r2SCAN+SOC predicts that Ba2MgP2 [Cmc21] has a hole conductivity effective mass (directional harmonic mean) of 0.557 m_e.
r2SCAN meta-GGA gives the (001) surface of GeTe2 [C2/c] (14.4 Å film) a mean NN distance of 2.606 angstrom, a film thickness measured between the outermost atomic centers of 12.39 angstrom and a minimum atomic pair distance r_min of 2.584 angstrom.
vdW-DF2 gives a neutral vacancy on the I sublattice (VI) (site 2 of 2) in a sheet of ZrI2 (36-atom cell) a total magnetic moment per cell of 1 μ_B and a maximum local spin moment of 0.112 μ_B.
rVV10 gives a sheet of ScInSnF6 [P3] (2 layers) a mean NN distance of 2.095 angstrom, a distance between the outermost atomic planes of 8.660 angstrom and an average spacing between adjacent layers of 5.042 angstrom.